Simulation summary

## N4 Ru1 Ti1 Zr2 (P2_1/m)
r2SCAN results
cell length a: 5.172 Å
b-axis lattice constant: 3.221 Å
lattice constant c: 10.43 Å

## CaMg2Ti2O7 (Imm2), La substituting for Ca, 1 in 4
r2SCAN results
cell length a: 3.948 Å
b-axis lattice constant: 16.41 Å
lattice constant c: 4.076 Å
⟨d⟩ from the doped site to its 8 NNs: 2.646 Å
relative change in volume per atom: -0.077 %

## InGaO2 (R-3m), (10-10) surface, 3.5 Å film
PBEsol results
calculated energy gap: 0.00 eV

## Ti3V2N4 (C2/m), (110) surface, 11.1 Å film
LDA results
remark: doubtful: it includes the strain energy of another functional's geometry
surface energy: 3.81 J m⁻²

## As2 Ga3 In3 P4 (Pmm2), Vac_In^× (next to 4 P), 24-atom cell
LDA results
remark: doubtful: the moment doesn't fit the electron count, so bands are partly filled on this k-mesh
total spin moment per cell: 1.158 μ_B
maximum local spin moment: 0.261 μ_B

## SmCsSe2 (R-3m)
HSE06 results
volume: 35.0 Å³/atom

## C2 Hf4 N3 Nb1 (Cm)
r2SCAN results
D(E) averaged from about 0.4 eV below to about 0.4 eV above EF: 0.267 states/eV per atom

## TaPt2Se6 (P-3m1), Nb substituting for Ta, 1 in 4
r2SCAN results
remark: doubtful: it includes the strain energy of another functional's geometry
substitution energy: -0.21 eV

## MgMoF6 (P-31c), Fe substituting for Mo, 1 in 6
r2SCAN+rVV10 results
total spin moment per cell: 14 μ_B
maximum local spin moment: 4.201 μ_B

## In1 La1 Mg1 Zn2 (I-4m2), La_In^×, 25-atom cell
r2SCAN results
average nearest-neighbor outward relaxation at the defect site: 0.172 Å
greatest distance moved by any host atom: 0.174 Å

## Ga3NAsSb (Imm2), (100) surface, 11.2 Å film
HSE06 results
ionization potential (IP): 4.65 eV

## Fe1 Pt1 Ta4 (P4/mcc)
HSE06 results
D(E) averaged from about 0.4 eV below to about 0.4 eV above EF: 0.650 states/eV per atom

## Al6PAsSb4 (P1), Se substituting for P, 1 in 4
PBEsol results
calculated maximum gap around the Fermi energy: 0.677 eV
calculated occupied-unoccupied gap: 0.000 eV

## ZrVSi2O7 (C2), neutral O vacancy (site 2 of 4), 33-atom cell
HSE06 results
calculated maximum gap around the Fermi energy: 2.207 eV
calculated occupied-unoccupied gap: 2.207 eV
total spin moment per cell: 9 μ_B
maximum local spin moment: 2.650 μ_B

## Ga5 Ni4 Ru1 (P4/mmm), (110)-oriented surface, 6.2 Å film
PBEsol results
D(E) averaged from about 0.2 eV below to about 0.2 eV above EF: 0.594 states/eV per atom

## Sc1 Sn1 Te1 (P4/nmm), In_Sc, 1 in 8
HSE06 results
D(E) averaged from about 0.4 eV below to about 0.4 eV above EF: 0.366 states/eV per atom

## C1 Mg2 N1 Ti4 (P-3m1), (11-20)-oriented surface, 6.1 Å film
HSE06 results
remark: doubtful: it includes the strain energy of another functional's geometry
surface energy: 2.08 J m⁻²

## Ca1 In1 Zn1 (P-62m)
PBEsol results
bulk modulus: 47 GPa

## Ir2 Si2 Sr1 (I4/mmm), Si_Ir^×, 45-atom cell
r2SCAN results
D(E) averaged from about 0.4 eV below to about 0.4 eV above EF: 0.311 states/eV per atom

## CoNi2Al2, (10-11) film, about 9 Å thick (on the ordered crystal's own axes), with In for the outermost Al
HSE06 results
remark: doubtful
spin polarization near EF: -15.14 %
maximum local spin moment: 1.642 μ_B

## Al2 Co1 Si2 (C2/m)
PBEsol results
frequency of the lowest Γ-point optical mode (negative values denote imaginary frequencies): 117.0 cm⁻¹

## P10 Si7 Sr1 (P1)
DD-r2SCANH results
calculated maximum gap around the Fermi energy: 1.439 eV
calculated occupied-unoccupied gap: 1.439 eV

## Cu2 Mg1 (P6_3/mmc), (10-10)-oriented surface, 4.3 Å film
HSE06 results
remark: doubtful: it includes the strain energy of another functional's geometry
surface energy: 1.14 J m⁻²

## ScAu2Al (Fm-3m), neutral Al vacancy, 32-atom cell, from the pure elements
r2SCAN results
remark: doubtful
formation energy: 1.73 eV